r2SCAN+rVV10 run on CsCoCl4 (C2/c) finished: magnetization M = 0.00 μ_B/atom
r2SCAN run on Heusler Ru2MnGa finished: magnetization M = 0.00 μ_B/atom
r2SCAN run on BaLa2Mo2O3N4 (I4/mmm) finished: magnetization M = 0.00 μ_B/atom
r2SCAN run on BaPd2As2 (#12) finished: magnetization M = 0.00 μ_B/atom
r2SCANh run on Na2Mo3Te3O16 (#5) finished: magnetization M = 0.00 μ_B/atom
r2SCAN run on CuZn2BS4 (#121) finished: magnetization M = 0.00 μ_B/atom
r2SCAN run on Er11Au3 (#11) (remark: 4f moments left out; the magnetic order is undecided) finished: magnetization M = 0.09 μ_B/atom
PBE run on BaLa2CoS5 (#140) finished: magnetization M = 0.00 μ_B/atom
HSE06 run on BeF2 (beryllium fluoride) (#122) finished: magnetization M = 0.00 μ_B/atom
r2SCAN run on LiLaS2 (#33) finished: magnetization M = 0.00 μ_B/atom
r2SCAN+rVV10 run on U3NbSb5 (#193) finished: magnetization M = 0.36 μ_B/atom
r2SCAN+U run on Cu2CoCl4 (I-42m) finished: magnetization M = 0.00 μ_B/atom